Calculations on the reaction SiH4(g) + Cl* → H* + SiH3Cl(g) (exchange with a surface group; the two bonds swap partners) at a surface Ge atom on Ge(111)-Cl surface (1.25 nm² surface cell) with transition-state theory on HSE06-D3(BJ)//r2SCAN+rVV10 with a CCSD(T) cluster correction (remark: not checked against measurements) yield a log10 of the rate of crossing the barrier in s⁻¹ (from the gas at 1 Torr, per free site, 300 °C) of -14.0, a log10 of the rate of crossing the barrier in s⁻¹ (from the gas at 1 Torr, per free site, 400 °C) of -11.5 and a log10 of the rate of crossing the barrier in s⁻¹ (from the gas at 1 Torr, per free site, 500 °C) of -9.6.
With transition-state theory on r2SCAN+rVV10, we obtain for the etch step (*Ge)(*Si)(*SiH)SiH + HCl(g) → (*Si)(*SiH)SiHCl + *GeH (HCl breaking the Si-Ge back bond; Ge in place of one of the site's Si neighbours) on (2×1)-reconstructed Si(100) carrying one H on every dimer atom (1.18 nm² surface cell) (remark: this method missed its lab check on barriers; a lower path may exist) a log10 of the rate of crossing the barrier in s⁻¹ (from the gas at 1 Torr, per free site, 25 °C) of -16.7, a log10 of the rate of crossing the barrier in s⁻¹ (from the gas at 1 Torr, per free site, 250 °C) of -8.2, a log10 of the rate of crossing the barrier in s⁻¹ (from the gas at 1 Torr, per free site, 600 °C) of -3.5, a log10 of the rate constant of crossing the barrier in s⁻¹ (from the adsorbed state, 25 °C) of -10.0 and a log10 of the rate constant of crossing the barrier in s⁻¹ (from the adsorbed state, 250 °C) of -0.6.
With transition-state theory on ωB97M-V//r2SCAN+rVV10, we obtain for the etch step (*O)2SiF2 + CF2(g) → (*O)SiF2-CF2-*O (CF2 inserting into the Si-O back bond; once the site has reacted with 1 HF) on α-cristobalite SiO2(101) with 4.9 single silanols per nm² (1.63 nm² cell) (remark: r2SCAN+rVV10 missed its lab check on barriers) a log10 of the rate of crossing the barrier in s⁻¹ (from the gas at 1 Torr, per free site, 25 °C) of -8.2, a log10 of the rate of crossing the barrier in s⁻¹ (from the gas at 1 Torr, per free site, 250 °C) of -4.3, a log10 of the rate of crossing the barrier in s⁻¹ (from the gas at 1 Torr, per free site, 600 °C) of -2.1, a log10 of the rate constant of crossing the barrier in s⁻¹ (from the adsorbed state, 25 °C) of -2.4, a log10 of the rate constant of crossing the barrier in s⁻¹ (from the adsorbed state, 250 °C) of 3.3 and a log10 of the rate constant of crossing the barrier in s⁻¹ (from the adsorbed state, 600 °C) of 6.4.
Calculations on the reaction Ge2H6(g) → GeH3* + GeH3* (dissociative adsorption; GeH3 goes to the Ge atom and GeH3 to the Si atom) at two neighbouring rebonded atoms at a step's foot (bare Si and bare Ge) on otherwise H-covered Si(001)-2×1 with rebonded SB steps (4.73 nm² cell) with transition-state theory on HSE06-D3(BJ)//r2SCAN+rVV10 (remark: r2SCAN+rVV10 missed its lab check on barriers) yield a log10 of the rate of crossing the barrier in s⁻¹ (from the gas at 1 Torr, per free site, 400 °C) of 3.2, a log10 of the rate of crossing the barrier in s⁻¹ (from the gas at 1 Torr, per free site, 600 °C) of 2.8, a log10 of the rate of crossing the barrier in s⁻¹ (from the gas at 1 Torr, per free site, 800 °C) of 2.7, a log10 of the rate of crossing the barrier in s⁻¹ (from the gas at 1 Torr, per free site, 1000 °C) of 2.6, a log10 of the rate constant of crossing the barrier in s⁻¹ (from the adsorbed state, 400 °C) of 8.4 and a log10 of the rate constant of crossing the barrier in s⁻¹ (from the adsorbed state, 600 °C) of 9.3.
With transition-state theory on rev-vdW-DF2//r2SCAN+rVV10, we obtain for the reaction GeH4(g) → GeH3* + H* (dissociative adsorption; GeH3 goes to the Sn atom and H to the Ge atom) at neighbouring atoms of two dimers in one row (bare Ge and bare Sn) on 2×1-reconstructed clean Ge(001) (2.56 nm² surface cell) (remark: r2SCAN+rVV10 missed its lab check on barriers) a log10 of the rate of crossing the barrier in s⁻¹ (from the gas at 1 Torr, per free site, 300 °C) of -0.9, a log10 of the rate of crossing the barrier in s⁻¹ (from the gas at 1 Torr, per free site, 400 °C) of -0.3, a log10 of the rate of crossing the barrier in s⁻¹ (from the gas at 1 Torr, per free site, 500 °C) of 0.1, a log10 of the rate constant of crossing the barrier in s⁻¹ (from the adsorbed state, 300 °C) of 6.4, a log10 of the rate constant of crossing the barrier in s⁻¹ (from the adsorbed state, 400 °C) of 7.2 and a log10 of the rate constant of crossing the barrier in s⁻¹ (from the adsorbed state, 500 °C) of 7.9.
With transition-state theory on HSE06-D3(BJ)//r2SCAN+rVV10, we obtain for the etch step *In + *PH2 + HCl(g) → *In-Cl + PH3(g) (HCl turning PH2 into PH3; once the site has reacted with 2 HCl) on unpassivated InP(110) surface (1.47 nm² surface cell) (remark: not checked against measurements; a higher saddle may lie on the way; the barrier may be largely the molecule's release from another site; the reference surface relaxed to a lower form) a log10 of the rate of crossing the barrier in s⁻¹ (from the gas at 1 Torr, per free site, 250 °C) of 2.3, a log10 of the rate of crossing the barrier in s⁻¹ (from the gas at 1 Torr, per free site, 600 °C) of 2.3, a log10 of the rate constant of crossing the barrier in s⁻¹ (from the adsorbed state, 25 °C) of 1.1, a log10 of the rate constant of crossing the barrier in s⁻¹ (from the adsorbed state, 250 °C) of 6.3 and a log10 of the rate constant of crossing the barrier in s⁻¹ (from the adsorbed state, 600 °C) of 9.0.
Calculations on the reaction H(g) + Cl* → HCl(g) (abstraction by a radical) at a surface C atom at a step's edge on H-covered 4H-SiC(0001) with bilayer steps, apart from the reacting sites (with an H-terminated C neighbour, 2.62 nm² supercell) with transition-state theory on ωB97M-V//r2SCAN+rVV10 with a CCSD(T) cluster correction (remark: r2SCAN+rVV10 missed its lab check on barriers) yield a log10 of the rate of crossing the barrier in s⁻¹ (from the gas at 1 Torr, per free site, 1100 °C) of 5.3 and a log10 of the rate of crossing the barrier in s⁻¹ (from the gas at 1 Torr, per free site, 1350 °C) of 5.4.
With transition-state theory on RPBE//r2SCAN+rVV10, we obtain for the etch step *NH + HCl(g) → Cl (on 1 Ti) + *NH-H (HCl splitting its H-Cl bond; once the site has reacted with 1 HCl) on unpassivated TiN(100) surface (1.16 nm² surface cell) (remark: not checked against measurements; a barrierless path may exist) a log10 of the rate of crossing the barrier in s⁻¹ (from the gas at 1 Torr, per free site, 25 °C) of -3.8, a log10 of the rate of crossing the barrier in s⁻¹ (from the gas at 1 Torr, per free site, 250 °C) of -1.0 and a log10 of the rate of crossing the barrier in s⁻¹ (from the gas at 1 Torr, per free site, 600 °C) of 0.6.
Calculations on the reaction SiH3CH3(g) → SiH2CH3* + H* (dissociative adsorption) at the two atoms of one dimer (bare Si and bare Si) on Si0.75Ge0.25(001)-(2×1), clean surface (2.41 nm² surface cell) with transition-state theory on rev-vdW-DF2//r2SCAN+rVV10 (remark: r2SCAN+rVV10 missed its lab check on barriers; one random arrangement of the alloy) yield a log10 of the rate of crossing the barrier in s⁻¹ (from the gas at 1 Torr, per free site, 400 °C) of 2.4, a log10 of the rate of crossing the barrier in s⁻¹ (from the gas at 1 Torr, per free site, 600 °C) of 2.4, a log10 of the rate of crossing the barrier in s⁻¹ (from the gas at 1 Torr, per free site, 800 °C) of 2.4, a log10 of the rate of crossing the barrier in s⁻¹ (from the gas at 1 Torr, per free site, 1000 °C) of 2.4, a log10 of the rate constant of crossing the barrier in s⁻¹ (from the adsorbed state, 400 °C) of 9.0 and a log10 of the rate constant of crossing the barrier in s⁻¹ (from the adsorbed state, 600 °C) of 9.7.
Calculations on the ligand transfer F* + BCl3 → Cl* + BFCl2, which hands Cl to a top In atom (originally bonded to 6 F) on (01-12)-oriented InF3 surface (1.17 nm² surface cell) with transition-state theory on HSE06-D3(BJ)//r2SCAN+rVV10 (remark: r2SCAN+rVV10 missed its lab check on barriers; a lower path may exist; the saddle may be that of another motion) yield a log10 of the rate of crossing the barrier in s⁻¹ (from the gas at 1 Torr, per free site, 250 °C) of 4.4, a log10 of the rate of crossing the barrier in s⁻¹ (from the gas at 1 Torr, per free site, 350 °C) of 4.0, a log10 of the rate constant of crossing the barrier in s⁻¹ (from the adsorbed state, 150 °C) of 11.1, a log10 of the rate constant of crossing the barrier in s⁻¹ (from the adsorbed state, 250 °C) of 11.5 and a log10 of the rate constant of crossing the barrier in s⁻¹ (from the adsorbed state, 350 °C) of 11.8.
With transition-state theory on HSE06-D3(BJ)//r2SCAN+rVV10, we obtain for the etch step (*N)2(*NH)Si(OH) + H2O(g) → (*N)2Si(OH)2···*NH2 (H2O adding across the Si-N back bond (to *NH)) on β-Si3N4(0001) with 6.0 OH and 6.0 NH per nm² (1.50 nm² cell) (remark: r2SCAN+rVV10 missed its lab check on barriers; the surface is metastable, as it has a lower form) a log10 of the rate of crossing the barrier in s⁻¹ (from the gas at 1 Torr, per free site, 25 °C) of -24.0, a log10 of the rate of crossing the barrier in s⁻¹ (from the gas at 1 Torr, per free site, 250 °C) of -12.9, a log10 of the rate of crossing the barrier in s⁻¹ (from the gas at 1 Torr, per free site, 600 °C) of -6.8, a log10 of the rate constant of crossing the barrier in s⁻¹ (from the adsorbed state, 25 °C) of -22.0, a log10 of the rate constant of crossing the barrier in s⁻¹ (from the adsorbed state, 250 °C) of -7.3 and a log10 of the rate constant of crossing the barrier in s⁻¹ (from the adsorbed state, 600 °C) of 0.6.
Calculations on the reaction SiH4(g) → SiH3* + H* (dissociative adsorption; SiH3 goes to the As atom and H to the Ga atom) at two top atoms that surface each other across a trough (bare Ga and bare As) on clean (110) face of GaAs (1.35 nm² surface cell) with transition-state theory on rev-vdW-DF2//r2SCAN+rVV10 (remark: r2SCAN+rVV10 missed its lab check on barriers) yield a log10 of the rate of crossing the barrier in s⁻¹ (from the gas at 1 Torr, per free site, 400 °C) of -1.1, a log10 of the rate of crossing the barrier in s⁻¹ (from the gas at 1 Torr, per free site, 550 °C) of -0.5, a log10 of the rate of crossing the barrier in s⁻¹ (from the gas at 1 Torr, per free site, 700 °C) of -0.1, a log10 of the rate constant of crossing the barrier in s⁻¹ (from the adsorbed state, 400 °C) of 6.4 and a log10 of the rate constant of crossing the barrier in s⁻¹ (from the adsorbed state, 550 °C) of 7.2.
Calculations on the reaction PH3(g) + CH3* → PH2* + CH4(g) (exchange with a surface group; the molecule's H atom bonds to the surface group's C atom, and the rest of the molecule stays on the surface) at a surface Ga atom on otherwise clean GaP(001)-2×4 with mixed dimers (a neighbouring P bears H, 2.36 nm² cell) with transition-state theory on HSE06-D3(BJ)//r2SCAN+rVV10 (remark: not checked against measurements) yield a log10 of the rate of crossing the barrier in s⁻¹ (from the gas at 1 Torr, per free site, 400 °C) of -6.5, a log10 of the rate of crossing the barrier in s⁻¹ (from the gas at 1 Torr, per free site, 550 °C) of -4.9, a log10 of the rate of crossing the barrier in s⁻¹ (from the gas at 1 Torr, per free site, 700 °C) of -3.8, a log10 of the rate constant of crossing the barrier in s⁻¹ (from the adsorbed state, 400 °C) of -1.9, a log10 of the rate constant of crossing the barrier in s⁻¹ (from the adsorbed state, 550 °C) of 0.5 and a log10 of the rate constant of crossing the barrier in s⁻¹ (from the adsorbed state, 700 °C) of 2.2.
With transition-state theory on r2SCAN+rVV10, we obtain for the etch step CH2F2(g) → CH2F (on 1 O and 1 Ti) + F (on 1 Ti) (CH2F2 breaking its C-F bond) on clean rutile TiO2(110) surface (1.15 nm² surface cell) (remark: not checked against measurements; sensitive to the slab's thickness) a log10 of the rate of crossing the barrier in s⁻¹ (from the gas at 1 Torr, per free site, 250 °C) of -6.0, a log10 of the rate of crossing the barrier in s⁻¹ (from the gas at 1 Torr, per free site, 600 °C) of -2.9, a log10 of the rate constant of crossing the barrier in s⁻¹ (from the adsorbed state, 25 °C) of -12.7, a log10 of the rate constant of crossing the barrier in s⁻¹ (from the adsorbed state, 250 °C) of -1.8 and a log10 of the rate constant of crossing the barrier in s⁻¹ (from the adsorbed state, 600 °C) of 4.1.